{"formula": "ordered Mg0.5Hg0.5O", "sg": "R-3m, no. 166", "xc": "HSEsol", "calculated direct gap E_g^dir [eV]": 3.64, "calculated electronic band gap E_g with SOC included [eV]": 3.02, "volumetric mass density [g/cm3]": 8.20, "formation energy ΔE_cp relative to the most competing phases [meV atom⁻¹]": 10}
{"formula": "Rb2Au4Cd5", "sg": "Fmmm, no. 69", "xc": "Meep, on r2SCAN", "wire-grid PER at 193 nm [dB]": -0.1, "WGP transmission T (λ = 193 nm) [%]": 13}
{"formula": "Sc3IrO6", "sg": "R-3, no. 148", "xc": "HSE06", "calculated direct gap E_g^dir [eV]": 3.88, "calculated electronic band gap E_g with SOC included [eV]": 3.70, "volumetric mass density [g/cm3]": 6.03, "formation energy ΔE_cp relative to the most competing phases [meV atom⁻¹]": 33}
{"formula": "ordered HgSe0.5S0.5", "sg": "P-4m2, no. 115", "case": "element: S, hole: whole", "xc": "r2SCAN, with a whole hole", "S K-edge E_0 (first inflection, FCH) [eV]": 2470.1, "position of the lowest-energy peak in the sulfur K-edge X-ray absorption spectrum calculated with a full 1s core hole [eV]": 2471.0, "full-core-hole (FCH) S 1s photoabsorption cross section at the lowest-energy peak [Mb]": 0.175, "S K-edge XANES main peak position with a full core hole [eV]": 2471.0}